rhombohedral Al₂InGaO₆ in R3; DFT (PBEsol); ε(0): 13
In$_2$TeS$_2$ in Cc; DFT (PBEsol) (remark: doubtful); ε(0): 13